First-principles data

PBE0-D3(BJ) on r2SCAN+rVV10 geometries predicts that the reaction Sn-O + NH3 → Sn-NH2 + H-O of one molecule with one Sn-O bond in SnO2 (amorphous) (for one 2.01 Å Sn–O bond chosen for its low-energy transition state, attacked Sn coordinated by 6 O, leaving O by 3 Sn, Sn–O–Sn angles 132° and 138° to that bond) (remark: a learned potential made the glass) has a calculated E_LUMO − E_HOMO at Γ for the starting cell without the molecule of 3.08 eV and a calculated supercell band gap at Γ with the unreacted molecule nearby of 3.24 eV.
PBE0-D3(BJ) on r2SCAN+rVV10 geometries predicts that the reaction Al-O + H2 → Al-H + H-O of one molecule with one Al-O bond in amorphous Zr2Al2O7 (at one 1.81 Å bond picked for a low product, with the attacked Al bonded to 5 O, and the leaving O to 2 Al and 1 Zr at angles of 104° and 136° to the bond) (remark: a learned potential made the glass; the attacked bond doesn't fully break) has a calculated band gap E_g at Γ for the transition structure of 5.95 eV and a calculated E_g (supercell, Γ, product state) of 5.51 eV.
r2SCAN+rVV10 predicts that the reaction Si-O + NH3 → Si-NH2 + H-O of one molecule with one Si-O bond in HfSiO4 (amorphous) (single representative site, bond length 1.59 Å, bond angle 157° at the leaving O, nearest neighbors 4 O for the attacked Si and 1 Si and 1 Hf for the leaving O) (remark: a learned potential made the glass) has a calculated E_LUMO − E_HOMO at Γ for the starting cell without the molecule of 4.79 eV and a calculated supercell band gap at Γ with the unreacted molecule nearby of 4.91 eV.
PBE0-D3(BJ) on r2SCAN+rVV10 geometries gives the reaction Ta-O + HBr → Ta-Br + H-O of one molecule with one Ta-O bond in Ta2O5 (amorphous) (one scissile bond of 1.89 Å selected for a low-lying transition state, with 5 O around the target Ta and 2 Ta around the leaving O, whose other bond is at 160° to it) (remark: a learned potential made the glass; the molecule splits at another bond first; the attacked bond doesn't fully break) a calculated E_g (supercell, Γ, product state) of 4.60 eV.
PBE0-D3(BJ) on r2SCAN+rVV10 geometries predicts that the reaction Ge-S + HCl → Ge-Cl + H-S of one molecule with one Ge-S bond in amorphous GeS2 (at one 2.35 Å bond picked for a low transition state, with the attacked Ge bonded to 2 S, and the leaving S to 2 Ge at an angle of 83° to the bond) (remark: a learned potential made the glass) has a calculated E_LUMO − E_HOMO at Γ for the starting cell without the molecule of 3.29 eV and a calculated supercell band gap at Γ with the unreacted molecule nearby of 3.26 eV.
PBE0-D3(BJ) on r2SCAN+rVV10 geometries gives the reaction Al-O + NH3 → Al-NH2 + H-O of one molecule with one Al-O bond in LaAlO3 (amorphous) (local environment of one typical 1.79 Å bond: 4 O around the attacked Al, 2 Al and 1 La around the leaving O, whose remaining bonds make 93° and 126° with that bond) (remark: a learned potential made the glass; the attacked bond doesn't fully break) a calculated band gap E_g at Γ for the transition structure of 5.94 eV and a calculated E_g (supercell, Γ, product state) of 5.89 eV.
r2SCAN+rVV10 predicts that the reaction Si-O + NH3 → Si-NH2 + H-O of one molecule with one Si-O bond in amorphous SiO2 (densified) (scissile bond of 1.63 Å chosen to give a low-energy product, attacked Si center 4-fold coordinated by O, departing O 2-fold by Si with a bond angle of 138°) (remark: the glass is a bond-switching model) has a calculated E_LUMO − E_HOMO at Γ for the starting cell without the molecule of 6.28 eV, a calculated supercell band gap at Γ with the unreacted molecule nearby of 5.56 eV, a calculated band gap E_g at Γ for the transition structure of 4.35 eV and a calculated E_g (supercell, Γ, product state) of 5.74 eV.
r2SCAN+rVV10 predicts that the reaction Y-O + HBr → Y-Br + H-O of one molecule with one Y-O bond in Y2O3 (amorphous) (one 2.2 Å bond, chosen for its low-lying saddle point, between the attacked Y (bonded to 6 O) and the leaving O (bonded to 4 Y, at 92°, 113° and 136° to the bond)) (remark: a learned potential made the glass) has a calculated E_LUMO − E_HOMO at Γ for the starting cell without the molecule of 4.20 eV.
PBE0-D3(BJ) on r2SCAN+rVV10 geometries predicts that the reaction Si-CH3 + HBr → Si-Br + CH4 of one molecule with one Si-CH3 bond in organosilicate glass (SiCOH) with one methyl group to three Si (modelled as Si30C10O55H30) (at one 1.83 Å bond picked as typical, with the attacked Si bonded to 3 O and 1 C, and the leaving C to 3 H and 1 Si at angles of 110°, 110° and 112° to the bond) (remark: the glass is a bond-switching model) has a calculated E_LUMO − E_HOMO at Γ for the starting cell without the molecule of 8.00 eV, a calculated supercell band gap at Γ with the unreacted molecule nearby of 7.15 eV, a calculated band gap E_g at Γ for the transition structure of 5.75 eV and a calculated E_g (supercell, Γ, product state) of 7.51 eV.
PBE0-D3(BJ) on r2SCAN+rVV10 geometries gives the reaction Si-N + HBr → Si-Br + H-N of one molecule with one Si-N bond in amorphous Si4O5N2 (at one 1.62 Å bond picked for a low transition state, with the attacked Si bonded to 4 N, and the leaving N to 2 Si at an angle of 142° to the bond) (remark: a learned potential made the glass; the highest of 2 saddles; the attacked bond doesn't fully break) a calculated band gap E_g at Γ for the transition structure of 6.00 eV.
r2SCAN+rVV10 predicts that the reaction Si-C + CH3OH → Si-OCH3 + H-C of one molecule with one Si-C bond in H-free amorphous silicon oxycarbide with 9 at.% C (Si42C10O64 model) (for a representative 1.95 Å bond between the Si under attack (bound to 2 O, 2 C) and the leaving-group C (bound to 4 Si, at 96°, 103° and 127° to the bond)) (remark: the glass is a bond-switching model) has a calculated E_LUMO − E_HOMO at Γ for the starting cell without the molecule of 5.45 eV, a calculated supercell band gap at Γ with the unreacted molecule nearby of 4.99 eV, a calculated band gap E_g at Γ for the transition structure of 5.23 eV and a calculated E_g (supercell, Γ, product state) of 5.37 eV.
PBE0-D3(BJ) on r2SCAN+rVV10 geometries predicts that the reaction Si-O + H2 → Si-H + H-O of one molecule with one Si-O bond in ZrSiO4 (amorphous) (at one 1.61 Å bond of the attacked SiO4 unit, selected for low transition-state energy, the leaving O bridging 1 Si and 1 Zr at an angle of 126°) (remark: a learned potential made the glass; the attacked bond doesn't fully break) has a calculated band gap E_g at Γ for the transition structure of 5.31 eV and a calculated E_g (supercell, Γ, product state) of 6.22 eV.
PBE0-D3(BJ) on r2SCAN+rVV10 geometries predicts that the reaction Mg-O + H2 → Mg-H + H-O of one molecule with one Mg-O bond in MgSiO3 (amorphous) (one typical reaction site, bond length 2.03 Å, first shell of the attacked Mg: 5 O, of the leaving O: 1 Si and 2 Mg at 121° and 124° to the bond) (remark: a learned potential made the glass) has a calculated E_LUMO − E_HOMO at Γ for the starting cell without the molecule of 6.20 eV, a calculated supercell band gap at Γ with the unreacted molecule nearby of 6.24 eV, a calculated band gap E_g at Γ for the transition structure of 5.63 eV and a calculated E_g (supercell, Γ, product state) of 5.57 eV.
PBE0-D3(BJ) on r2SCAN+rVV10 geometries predicts that the reaction W-O + H2S → W-SH + H-O of one molecule with one W-O bond in WO3 (amorphous) (one bond chosen as representative, 1.81 Å long, coordination 4 O at the attacked W and 2 W at the leaving O, angle at that O 124°) (remark: a learned potential made the glass; its cells are open ones, with large voids) has a calculated E_LUMO − E_HOMO at Γ for the starting cell without the molecule of 4.34 eV and a calculated supercell band gap at Γ with the unreacted molecule nearby of 3.76 eV.
r2SCAN+rVV10 predicts that the reaction Si-N + HBr → Si-Br + H-N of one molecule with one Si-N bond in amorphous SiBCN with 8% H (modelled as Si28B24N54C8H10) (at one 1.77 Å bond picked for a low transition state and for a low product, with the attacked Si bonded to 3 N and 1 C, and the leaving N to 1 H, 1 B and 1 Si at angles of 108° and 146° to the bond) (remark: the glass is a bond-switching model; this glass's gap and easiest reactions may be those of defects) has a calculated E_LUMO − E_HOMO at Γ for the starting cell without the molecule of 2.67 eV.
PBE0-D3(BJ) on r2SCAN+rVV10 geometries predicts that the reaction Si-CH3 + H2S → Si-SH + CH4 of one molecule with one Si-CH3 bond in organosilicate glass (SiCOH) with CH3/Si = 1 (Si22C22O33H66 model) (one site picked for a low-lying TS, d(Si–C) = 1.84 Å, attacked Si bound to 3 O + 1 C, leaving C to 3 H + 1 Si, ∠Si–C–X = 111°, 111°, 112°) (remark: the glass is a bond-switching model) has a calculated E_LUMO − E_HOMO at Γ for the starting cell without the molecule of 7.60 eV, a calculated supercell band gap at Γ with the unreacted molecule nearby of 7.05 eV, a calculated band gap E_g at Γ for the transition structure of 5.95 eV and a calculated E_g (supercell, Γ, product state) of 6.90 eV.